Calculations on a surface Zn atom (bonded to 2 F and O, and to F of the adsorbate; 1.2 Å below the adsorbate-free surface's top heavy atom; one of 2 alike) beside reacted ClF3 (split into ClF2 (on O and Zn) and F (on Zn)) on fluorinated wurtzite ZnO(10-10), with 11.9 F per nm² (coverage 0.75 per nm²) with HSE06 ΔSCF on r2SCAN+rVV10 geometries (remark: its lab check passed, but had no case like this; the surface is metastable, as it has a lower form; other products may be lower) yield a XPS chemical shift of Zn 2p3/2 from the substrate component of 0.70 eV.